As measured, C (Fd-3m) has a band gap of 5.4 eV (diamond, 298 K). We ran GLLB-SC on C (space group Fd-3m) and found that its calculated energy gap is 5.35 eV.

When TaTiGe2Si2 (space group F222) (on the lattice of ZrTiGe2Si2) is calculated with PBE, the calculated energy gap is 0.00 eV.